Calculated properties

Formula  Symmetry  System  Functional  Remark  Result  measured
Sr3K3P2Sb  P-62m  -  mBEEF  -  calculated min. direct gap 0.950 eV  -
SnSi4Ge2C  Cm  -  optPBE-vdW  -  lowest zone-center optical phonon frequency (negative if imaginary) 45.99 cm-1  -
InRh2Y2  Immm  -  r²SCAN  -  λep 0.498; electronic mean free path ℓ at room temperature 5.159 nm  -
Ag8Pt  I4/mmm  -  MACE-MPA-0 (machine-learned potential)  without LO-TO splitting  ω_max(Γ) 141 cm-1  -
BeCd2Te3  Cc  -  r²SCAN  -  static εr 10.4  -
FeCrTa2  Fm-3m  +3% (001) biaxial strain, out-of-plane dimension fixed  r²SCAN  -  lowest zone-center optical phonon frequency (negative if imaginary) 149.9 cm-1  -
MnW3B8  Fmmm  -  r²SCAN  not the ground state  volume per atom 8.7 Å³/atom  -
B19 AuTi martensite  -  under biaxial strain of -3% in the (100) plane  HSE  -  magnetization M 0.65 μB/atom  -
HfSe2  R-3m  at 1 GPa  r2SCAN+D3(BJ)  -  length of lattice vector a 3.728 Å; c 18.63 Å; density 7.474 g cm⁻³; average nearest-neighbor distance 2.656 Å; shortest center-to-vertex distance in the Hf coordination polyhedron 2.656 Å; maximum first-shell bond length around hafnium 2.656 Å  HfSe2 (P-3m1) at ambient pressure: density 7.46 g/cm³
Ni2Pt7  P-31m  at 2.5 GPa  PBEsol+DMFT  -  largest paramagnetic-state d-shell local moment at long times 0.531 Bohr magnetons; maximum equal-time d-shell moment 1.060 Bohr magnetons; ratio of the quasiparticle effective mass to the band mass 1.560  -
Ta2Si3C5  P3m1  -2.25% uniaxial strain along [0001]  LDA  -  density of states within about 0.2 eV of the Fermi energy 0.283 states/eV per atom  -
Ti2YN3  P-3m1  -  r²SCAN  -  volume per atom 10.9 Å³/atom  -
PtTa  P4/mmm  -  r²SCAN  -  C13 184.0 GPa; C33 460.7 GPa; C44 160.0 GPa; Voigt-Reuss-Hill Poisson ratio ν_VRH 0.297; longitudinal wave velocity of the polycrystalline aggregate 4.745 km s⁻¹; transverse sound velocity vt of the polycrystalline aggregate 2.549 km s⁻¹  -
MnHgSSe  Cm  -  r²SCAN  not the ground state  E_form -0.62 eV/atom  -
Nb3Ru  Pm-3n  -  r²SCAN  -  density of states within about 0.2 eV of the Fermi energy 0.667 states/eV per atom; ΔE relative to P4/mmm 3.78 meV per atom  -
GaNb2C  R3m  -  LDA  -  density of states within about 0.2 eV of the Fermi energy 0.397 states/eV per atom; mean Fermi velocity ⟨vF⟩ 4.713 10⁵ m/s  -
AuRb3Cl2  I4/mmm  -  GGA-PBEsol  -  elastic Debye temperature θD 133.6 K  -
AlGa4N5  I-4  -  GGA-PBEsol  -  effective mass of electrons 0.19 m_e  -
AgLaOSe  P4/nmm  +2% uniaxial strain parallel to [001]  DD-RSH-CAM+SOC  -  calculated min. direct gap 2.444 eV  -
Be4CsP3  P4/mmm  -  GGA-PBEsol  -  compression modulus 57 GPa  -
Mg4PbTe2Se3  Cm  -  HSE  -  effective mass of electrons 0.69 m_e  -
Al2InB2N5  Imm2  +3% uniaxial strain parallel to [001]  MACE-MPA-0+D3(BJ) (machine-learned potential)  without LO-TO splitting  ω_max(Γ) 900 cm-1  -
RhZr4Ge  I422  -  LDA  -  E_form -0.68 eV/atom  -
Ga2In2SbAs3  P3m1  -  PET-OMat-S (machine-learned potential)  -  compression modulus 49 GPa  -
Zn2Mg2Na4SbAs3  Fmm2  -  GGA-PBEsol  doubtful: the gap is so narrow that the bands may be inverted  effective mass of electrons 0.03 m_e  -
Sn3Si2  I41/amd  -  AM05  -  density of states within about 0.2 eV of the Fermi energy 0.090 states/eV per atom  -
InLaS2  P63/mmc  -  GGA-PBEsol  -  lowest zone-center optical phonon frequency (negative if imaginary) 36.44 cm-1; average high-frequency dielectric constant 8.195; orientationally averaged refractive index in the long-wavelength limit 2.863  -
In2Ba3As3P  C2  -  HSE  doubtful: it includes the strain energy of another functional's geometry  alloy formation enthalpy from the C2/c parent compounds Ba3In2P4 and Ba3In2As4 -6.669 meV per atom  -
Al3CuTi2  R-3m  under biaxial strain of +1.5% in the (11-20) plane  LDA  -  density of states within about 0.2 eV of the Fermi energy 1.024 states/eV per atom; largest single-site spin moment (m_max) 0.000 Bohr magnetons  -
NiGeO3  R-3  -  MACE-MPA-0 (machine-learned potential)  -  volume per atom 10.0 Å³/atom  -
ThCr2Si2-type Ir2GdSi2  -  under biaxial strain of +1% in the (001) plane  GGA-PBEsol  -  density of states within about 0.4 eV of the Fermi energy 0.371 states/eV per atom; highest Γ-point phonon frequency of the simulation cell 485.2 cm-1; largest single-site spin moment (m_max) 7.016 Bohr magnetons; ΔE vs. the undeformed cell 3.997 meV per atom; average in-plane stress (tensile positive) 3.877 GPa  -
AuSrF5  P-1  -  GGA-PBEsol  -  volume per atom 17.4 Å³/atom  -